compound & system & method & remark & result \\
\hline
Hf$_{2}$Si(101) on top of SrMg$_{2}$Sb$_{2}$(0001) & - & r2SCAN+rVV10 with HSE06 band edges & this method failed a lab check: a barrier's change between two metals on one substrate & electron injection barrier 0.50 eV; hole injection barrier 0.79 eV \\
ThP(100) on top of ScAuSn(100) & - & r2SCAN+rVV10 with HSE06 band edges & this method failed a lab check: a barrier's change between two metals on one substrate & electron injection barrier 0.31 eV; hole injection barrier -0.15 eV \\
Bi$_{2}$O$_{3}$(−101)/Fe(110) interface & - & r2SCAN+rVV10 with HSE06 band edges & - & electron injection barrier 1.46 eV \\
LiPb(11-20) on top of K$_{2}$PtS$_{2}$(011) & - & r2SCAN+rVV10 with HSE06 band edges & this method failed a lab check: a barrier's change between two metals on one substrate & electron injection barrier 0.90 eV; hole injection barrier 1.51 eV \\
Cu$_{6}$Sn$_{5}$(100) on top of Ca$_{2}$Si(001) & - & r2SCAN+rVV10 with HSE06 band edges & this method failed a lab check: a barrier's change between two metals on one substrate & electron injection barrier 0.64 eV; hole injection barrier 0.04 eV \\
RhIn on InGaP$_{2}$(001) & - & r2SCAN with HSE06 band edges & this method failed its lab check & electron injection barrier 0.86 eV; hole injection barrier 0.87 eV \\
PtGa$_{2}$ on N-terminated diamond(111) & - & r2SCAN with HSE06 band edges & this method failed its lab check & electron injection barrier 0.82 eV; hole injection barrier 4.48 eV \\
TiTc(110) on top of FeP$_{2}$(010) & - & r2SCAN+rVV10 with HSE06 band edges & this method failed a lab check: a barrier's change between two metals on one substrate & electron injection barrier 0.36 eV; hole injection barrier 1.26 eV \\
HfSiS(001) on top of Rb$_{2}$PtC$_{2}$(10-10) & - & r2SCAN+rVV10 with HSE06 band edges & this method failed a lab check: a barrier's change between two metals on one substrate & electron injection barrier 1.37 eV; hole injection barrier 0.11 eV \\
P63/mmc Co(0001) on R-3m KNdTe2(0001) & - & r2SCAN+rVV10 with HSE06 band edges & this method failed a lab check: a barrier's change between two metals on one substrate; 4f levels left out & electron injection barrier 1.75 eV; hole injection barrier -0.16 eV \\
HoMg(110) on top of AlInN$_{2}$(100) [wurtzite (11-20)] & - & r2SCAN+rVV10 with HSE06 band edges & this method failed a lab check: a barrier's change between two metals on one substrate; 4f levels left out & electron injection barrier 0.19 eV; hole injection barrier 2.32 eV \\
PtIn2 on SiGe(110) & - & r2SCAN with HSE06 band edges & this method failed its lab check & electron injection barrier 0.78 eV; hole injection barrier 0.25 eV \\
Pm-3m NbIr3(110) on F-43m YNiSb(110) & - & r2SCAN+rVV10 with HSE06 band edges & this method failed a lab check: a barrier's change between two metals on one substrate & electron injection barrier 0.21 eV; hole injection barrier 0.20 eV \\
ScB$_{12}$(110) on top of AlSb(110) & - & r2SCAN+rVV10 with HSE06 band edges & this method failed a lab check: a barrier's change between two metals on one substrate & electron injection barrier 0.58 eV; hole injection barrier 0.97 eV \\
TiN(111)/4H-SiC(0001) interface & - & HSE & the cell has a built-in field; an idealized interface; the same calculation in r2SCAN failed its lab check on Si and Ge & electron injection barrier at the contact 1.76 eV; Schottky barrier height to p-type material, φ$_{Bp}$ 1.37 eV \\
TaC on 3C-SiC(110) & - & r2SCAN with HSE06 band edges & this method failed its lab check & electron injection barrier 0.34 eV; hole injection barrier 1.88 eV \\
monolayer GeSe on Mo(110) & - & r2SCAN+rVV10 with HSE06 band edges & the sheet didn't stay whole; this method failed a lab check: a barrier's change between two contacts, against spectra & electron injection barrier 1.141 eV; hole injection barrier 0.73 eV \\
Si→N substitution at the NiSi(001)/Si(001) junction interface & 1.12×10¹⁴ per cm² & HSE & another sort of site lies lower; a nearly equal site gives another shift; this method puts another site lower; an idealized interface; the same calculation in r2SCAN failed its lab check & electron injection barrier at the contact 0.80 eV; Schottky barrier height to p-type material, φ$_{Bp}$ 0.35 eV \\
monolayer MoTe2 on WSi2(110) & - & r2SCAN+rVV10 with HSE06 band edges & this method failed a lab check: a barrier's change between two contacts, against spectra & electron injection barrier 0.562 eV; hole injection barrier 0.814 eV \\
PdCu3 on 4H-SiC(000-1) & - & r2SCAN with HSE06 band edges & this method failed its lab check & electron injection barrier 1.40 eV; hole injection barrier 1.74 eV \\
PtSi on CdSe(0001) & - & r2SCAN with HSE06 band edges & this method failed a lab check: a barrier's change between two contacts on one III–V crystal; this method failed a lab check: a barrier's change between two nitrides or other such compounds on Si or Ge & electron injection barrier 0.15 eV; hole injection barrier 1.27 eV \\
cubic TaN(100) on top of InSb(100) & - & r2SCAN+rVV10 with HSE06 band edges & this method failed a lab check: a barrier's change between two metals on one substrate & electron injection barrier -0.08 eV; hole injection barrier 0.17 eV \\
ScCu on ZnO(0001) & - & r2SCAN with HSE06 band edges & this method failed its lab check & electron injection barrier -0.05 eV; hole injection barrier 2.54 eV \\
Ta$_{5}$Ge$_{3}$(110) on top of MgPdF$_{6}$(01-12) & - & r2SCAN+rVV10 with HSE06 band edges & this method failed a lab check: a barrier's change between two metals on one substrate & electron injection barrier 0.75 eV; hole injection barrier 3.49 eV \\
AlTi$_{4}$N$_{3}$(0001) on top of LaInO$_{3}$(110) & - & r2SCAN+rVV10 with HSE06 band edges & this method failed a lab check: a barrier's change between two metals on one substrate & electron injection barrier 1.28 eV; hole injection barrier 3.07 eV \\
amorphous Ca$_{0.5}$P$_{0.5}$O$_{1.5}$N$_{0.17}$/Ge stack & - & r2SCAN with hybrid band edges & a learned potential made the glass; this method failed its lab check & conduction band step from Ge to Ca$_{0.5}$P$_{0.5}$O$_{1.5}$N$_{0.17}$ 4.01 eV; valence band step from Ca$_{0.5}$P$_{0.5}$O$_{1.5}$N$_{0.17}$ to Ge 3.037 eV \\
VNi$_{3}$(001) on top of Cs$_{2}$O(0001) & - & r2SCAN+rVV10 with HSE06 band edges & this method failed a lab check: a barrier's change between two metals on one substrate & electron injection barrier 1.66 eV; hole injection barrier 0.60 eV \\
amorphous SrO/Ge stack & - & r2SCAN with hybrid band edges & a learned potential made the glass; this method failed its lab check & conduction band step from Ge to SrO 1.593 eV; valence band step from SrO to Ge 1.914 eV \\
Ru$_{2}$Si on Si(110), with C segregation & - & r2SCAN with HSE06 band edges & this method failed its lab check & electron injection barrier 0.64 eV; hole injection barrier 0.48 eV \\
Ti$_{5}$Si$_{3}$ on Si(001), with Bi segregation & - & r2SCAN with HSE06 band edges & this method failed its lab check & electron injection barrier 0.37 eV; hole injection barrier 0.75 eV \\
ErS on InGaP$_{2}$(001) & - & r2SCAN with HSE06 band edges & this method failed its lab check; 4f levels left out & electron injection barrier 0.88 eV; hole injection barrier 0.85 eV \\
ML TiS$_{3}$ supported on Mo(111) & - & r2SCAN+rVV10 with HSE06 band edges & the sheet didn't stay whole; this method failed a lab check: a barrier's change between two contacts, against spectra & electron injection barrier 0.06 eV; hole injection barrier 1.055 eV \\